TaNb<sub>3</sub>Ru<sub>4</sub>Sb<sub>4</sub> (P-43m) / HSE06 (remark: doubtful: it includes the strain energy of another functional's geometry) / mixing energy relative to TaRuSb and NbRuSb in the F-43m structure -1.034 meV atom⁻¹